- Pb3 Si2 Sn3 (P3m1): PET-MAD-S 1.6 (machine-learned potential) bulk modulus 43 GPa
- Cu2 In1 K1 O4 (Amm2): DFT-PBEsol lattice constant a 3.843 Å, lattice constant b 3.336 Å, lattice constant c 16.00 Å, density 5.586 g/cm³, mean distance to the nearest neighbour 1.977 Å
- Au2 Cd1 Cl6 Mn1 (R3): DFT-PBEsol mean electron mass 0.39 electron masses
- Si4 Ti3 Zr1 (Pmmm): DFT (r2SCAN) (remark: doubtful: it includes the strain energy of another functional's geometry) energy of formation -0.50 eV per atom
- Gd3Zn6Ga2 (I4mm): PBE+U lattice constant a 9.516 Å, lattice constant c 9.458 Å
- Mg2 Mn2 S1 Se1 Te2 (P4mm): rev-vdW-DF2 (remark: not the ground state) density of states within about 0.2 eV of the Fermi level 0.285 states/eV per atom, spin polarisation near the Fermi level -24.88 %, largest spin moment on one atom 4.282 μB
- CuMn4AlSe8 (F-43m): hybrid DFT (HSE06) largest spin moment on one atom 4.219 μB
- Mn4Te3Se (Pm-3m), on the lattice of Ca4Te3Se: DFT (LDA) density of states within about 0.2 eV of the Fermi level 0.108 states/eV per atom, spin polarisation near the Fermi level 78.60 %, largest spin moment on one atom 4.771 μB
- Ag6 In1 Si1 (P4/mmm): DFT (LDA) energy of formation 0.03 eV per atom
- Ir2Co3AgAl6 (P-3m1): DFT-PBEsol computed band gap 0.00 eV
- HgBe3S3Se (P3m1): DFT-PBEsol lowest optical phonon at the zone centre (negative if imaginary) 38.56 cm⁻¹
- Cd1 O3 V1 (Cmcm), relaxed from Cmc2_1: revTPSS computed band gap 0.67 eV
- Al3GaO6 (Cm): DFT-PBE lattice constant a 12.10 Å, lattice constant b 2.982 Å, lattice constant c 5.720 Å, density 4.086 g/cm³, mean distance to the nearest neighbour 1.812 Å, β of the conventional cell 103.7 °
- Ga5As2Sb3 (R3m), -2% biaxial strain in the (0001) plane: DFT-PBEsol lattice constant a 4.119 Å, lattice constant c 51.88 Å, density 5.644 g/cm³, mean distance to the nearest neighbour 2.519 Å, shortest distance from Sb to its first shell of neighbours 2.575 Å, longest distance from Sb to its first shell of neighbours 2.651 Å
- α-aluminum hydride: DFT-PBEsol lowest optical phonon at the zone centre (negative if imaginary) 285.7 cm⁻¹
- Co6 Fe1 Mn1 (P4/mmm), pressurized to 3 GPa: DFT-PBEsol volume 10.1 Å³ per atom